- BeMg4Se3Te2 in Imm2, no. 44: DFT-r2SCAN CBM effective mass 0.24 m_e
- C6Al2Cl10N2S4 in P-1, at 2 GPa: r²SCAN+D3(BJ) (remark: doubtful) CBM effective mass 1.88 m_e
- ordered Cs0.5K0.5IO3 in Pm, no. 6, +1.5% biaxial strain in the (001) plane, other dimensions held: DFT-PBEsol CBM effective mass 0.57 m_e
- PbHgS2 in I-42d: DFT-r2SCAN CBM effective mass 0.85 m_e
- Sc2Te2ClBr in Cm: r²SCAN+D3(BJ) (remark: doubtful) CBM effective mass 1.45 m_e
- Cs2Rb2KCuSb2 in R-3m, no. 166, -1% biaxial strain in the (10-10) plane: DFT-r2SCAN CBM effective mass 0.22 m_e
- zirconium trisulphide in Cmcm, no. 63, at 3 GPa: rMS-RPBEl CBM effective mass 0.74 m_e
- ordered In0.6Al0.4P in R3m, no. 160: DFT-PBEsol (remark: doubtful) CBM effective mass 0.11 m_e
- C2H8FN4O4P in Cc, no. 9, -1% uniaxial strain along [001]: r²SCAN+rVV10 (remark: doubtful) CBM effective mass 3.29 m_e
- C5H5ClIN in P21/m, no. 11, -2.25% uniaxial strain along [001]: HSE06+D3 (remark: doubtful) CBM effective mass 2.83 m_e
- C7H5N3S6 in P-1, no. 2: DFT (LDA) (remark: doubtful) CBM effective mass 1.97 m_e
- ordered Ag2Si0.5Ge0.5S3 in Cm, no. 8, at 8 GPa: DFT-r2SCAN CBM effective mass 0.48 m_e
- AuGaSe2 in Ibam, no. 72: HSE06+D3 CBM effective mass 0.18 m_e
- Ga3Al3Sb2PAs3 in Cm, no. 8, +3% uniaxial strain along [100]: DFT-HSE06 CBM effective mass 0.25 m_e
- SrMg2Sb2O8 in R-3, no. 148, +0.75% biaxial strain in the (0001) plane: DFT-r2SCAN CBM effective mass 0.38 m_e
- GeSc2Te4 in I-4, on the lattice of GeIn2Te4: DFT-PBEsol CBM effective mass 0.74 m_e
- C6H3I3 in P212121, no. 19, at 3 GPa: rev-vdW-DF2 CBM effective mass 1.41 m_e
- Na3TeF in Pm-3m, no. 221, +1% biaxial strain in the (001) plane: DFT-PBEsol CBM effective mass 0.23 m_e
- Cs4Sr2Cl4IBr3 in Amm2: DFT-HSE06 CBM effective mass 0.38 m_e
- BaMn2F6 in P-31m, no. 162: DFT-r2SCAN CBM effective mass 0.53 m_e
- KNbO3 in Pm-3m, at 12 GPa: WC CBM effective mass 0.37 m_e
- strontium hexafluorogermanate in R-3, no. 148: DFT-HSE06 CBM effective mass 0.61 m_e
- C20H16Br2 in P-1, no. 2, -1.5% biaxial strain in the (001) plane: r²SCAN+D3(BJ) CBM effective mass 1.43 m_e
- Mg4SSe3 in Amm2, +3.6% biaxial strain in the (001) plane: GLLB-SC CBM effective mass 0.25 m_e
- MgTiIrGa in F-43m, no. 216: DFT-r2SCAN (remark: doubtful) CBM effective mass 1.30 m_e
- B1 baria: DFT (LDA) CBM effective mass 0.46 m_e [experiment: BaO (phase not stated): electron mass 0.59 m_e (600 K, Hall mobility)]
- Y4Hf3Si3O18 in Cm, no. 8, on the lattice of Y4Hf3Ti3O18: DFT-PBEsol (remark: doubtful) CBM effective mass 0.98 m_e
- Tl3NbP2Cl2 in Fmm2: r²SCAN+rVV10 CBM effective mass 0.67 m_e
- Mg2LuTaO6 in R3, no. 146: DFT-PBEsol CBM effective mass 1.96 m_e
- Pb3CdS2Se2 in R3m, -2.25% biaxial strain in the (11-20) plane: r²SCAN+rVV10 (remark: doubtful) CBM effective mass 0.24 m_e
- ordered Sr0.25Ca0.75Po in Pm-3m, no. 221: vdW-DF-C09 CBM effective mass 0.30 m_e
- C12H32N2O9 in C2: HSE03 CBM effective mass 2.98 m_e